Computed values

| Formula | Space group | Case | Method | Remark | Result |
|---|---|---|---|---|---|
| InAl$_2$P$_3$ | #156 | with the lattice vectors of InAl$_2$As$_3$ | PET-OMAD-S (machine-learned potential) | - | polycrystalline shear modulus in the Voigt-Reuss-Hill approximation 35.56 GPa; VRH Young's modulus 85.13 GPa; single-crystal elastic constant C11 99.24 GPa; single-crystal elastic constant C12 23.44 GPa; single-crystal elastic constant C13 16.67 GPa; single-crystal elastic constant C33 109.4 GPa |
| Sc$_2$GaAl$_3$N$_6$ | #8 | - | PBEsol | - | calculated density 3.840 g/cc; average nearest-neighbour interatomic distance 1.929 angstrom; cell length a 11.52 angstrom; b-axis length 3.254 angstrom; c-axis length 7.638 angstrom; cell angle beta (conventional cell) 101.3 deg |
| Mn2ZrTiO6 | R3 | - | SevenNet-0 (machine-learned potential) | - | polycrystalline shear modulus in the Voigt-Reuss-Hill approximation 46.58 GPa; VRH Young's modulus 125.8 GPa; single-crystal elastic constant C11 238.5 GPa; single-crystal elastic constant C12 131.9 GPa; single-crystal elastic constant C13 91.25 GPa; single-crystal elastic constant C33 178.4 GPa |
| GaAlCO | #156 | 5 GPa | PBEsol | doubtful: the average over energy may be far from the value at the Fermi level itself, and can even change the other way | near-Fermi-level density of states (DOS, window half-width ≈ 0.2 eV) 0.121 states/eV per atom |
| Si$_2$GeSn | #115 | +2% (001) biaxial strain, out-of-plane dimension fixed | MS2 | - | strain-induced change in total energy 9.682 meV/atom; ⟨σ$_∥$⟩ (tension positive) 3.196 GPa |
| Al$_4$P$_3$N | #215 | - | PBE | - | m$_e$* 0.22 m_0 |
| WMoS$_2$Se$_2$ | #6 | ε_[100] = +3%, uniaxial | SevenNet-l3i5+D3(BJ) (machine-learned potential) | - | average volume per atom 18 Å³/atom |
| MnFe$_2$ | #164 | (0001) biaxial strain, ε = -2% | PET-OMat-S (machine-learned potential) | - | average volume per atom 11 Å³/atom |
| SnSiO4 | F-43m | - | PBEsol | - | ΔH$_f$ -2.0 eV/atom |
| TiSTe | - | sheet, +2% uniaxial strain along a shortest lattice vector | r2SCAN | - | strain-induced change in total energy 2.769 meV/atom; σ$_{2D}$ (uniaxial, tensile positive) 1.196 N/m |
| MoW$_3$Se$_6$Te$_2$ | - | ultrathin sheet, uniaxial ΔL/L$_0$ = +1% along the in-plane direction orthogonal to a shortest lattice vector | PET-OMAD-S (machine-learned potential) | - | strain-induced change in total energy 0.928 meV/atom; σ$_{2D}$ (uniaxial, tensile positive) 0.992 N/m |
| Bi$_2$InN$_3$ | #139 | - | PET-OMAD-S (machine-learned potential) | without LO-TO splitting | highest Γ-point phonon frequency 499 cm-1 |